Computed values

Within GGA-PBEsol, Nb incorporated on the Hf sublattice in SrHfO3 (No. 167) (on 1 of 6 sublattice sites) is found to have a theoretical width of the largest electronic gap close to EF of 3.267 eV and a theoretical energy gap between occupied and unoccupied states of 0.000 eV. In the lab, undoped SrHfO3 (cubic perovskite, Pm-3m) shows a band gap of 6.1 eV. Within r2SCAN+rVV10, a (10-11)-oriented W7Co6 surface (No. 166) (12.2-Å-thick slab) (remark: doubtful: it includes the strain energy of another functional's geometry) is found to have a surface energy γ of 3.96 J/m^2. Within r²SCAN, Cd5Zn2STe6 (No. 1) is found to have a theoretical width of the largest electronic gap close to EF of 1.165 eV and a theoretical energy gap between occupied and unoccupied states of 1.165 eV. ordered Hf0.2Zr0.8Zn (No. 123) was studied in r²SCAN, where its N(E) within ~0.2 eV of EF equals 0.224 states/eV per atom. CoCu (No. 166) was studied in GGA-PBEsol, where its N(E) within ~0.2 eV of EF equals 0.618 states/eV per atom, its avg. Fermi velocity vF equals 4.390 10⁵ m/s, its spin polarisation in the vicinity of the Fermi level equals -47.15 % and its largest single-site spin moment (m_max) equals 1.602 Bohr magnetons. Within r²SCAN, Ni substituting for Fe in CaRuFeSi2 (I-4m2) (1 in 5) is found to have a N(E) within ~0.4 eV of EF of 0.458 states/eV per atom, a spin polarisation in the vicinity of the Fermi level of -20.96 %, a M_tot per cell of 8.342 Bohr magnetons and a largest single-site spin moment (m_max) of 2.369 Bohr magnetons. Within GGA-PBEsol, Zn incorporated on the Ga sublattice (next to 1 In, 2 S and 1 Se) in a sheet of In3Ga3SSe5 (on 1 of 9 sublattice sites) is found to have a M_tot per cell of 1 Bohr magnetons and a largest single-site spin moment (m_max) of 0.123 Bohr magnetons. BaCrS2 (P4/nmm) was studied in r2SCAN+rVV10, where its total magnetic moment per atom equals 1.00 μB/atom. A (10-10)-oriented slab of Ba7Sr4Ca (roughly 12 angstroms thick, using the ordered phase's crystallographic axes, outermost barium atoms replaced by potassium) was studied in GGA-PBEsol, where its mean NN distance equals 4.022 Å, its thickness excluding van der Waals radii equals 10.63 Å and its nearest-neighbour separation between a substitutional atom and the host film equals 4.090 Å. Be incorporated on the Zn sublattice (site 1 of 2) in 4H-ZnS (No. 186) (on 1 of 16 sublattice sites) was studied in MACE-MPA-0 (machine-learned potential), where its ΔE_sub equals -0.26 eV. Within HSE, La2Ta2O5Se2 (No. 139) is found to have a theoretical E_gap of 0.00 eV. a (001)-oriented Pd6CuAl2 surface (No. 69) (12.1-Å-thick slab) was studied in r2SCAN+D3(BJ), where its N(E) within ~0.2 eV of EF equals 0.280 states/eV per atom. Ba2Zn2PAsO (Cm) was studied in HSE, where its theoretical direct band gap equals 1.599 eV. a (010)-oriented CaO2 surface (No. 15) (8.9-Å-thick slab) was studied in DFT-LDA, where its ionization potential (IP) equals 3.73 eV. Ca2NiO4 (No. 227) was studied in r²SCAN, where its total magnetic moment per atom equals 0.57 μB/atom. PdCu8 (No. 139) was studied in GGA-PBEsol, where its volume equals 11.8 A^3/atom.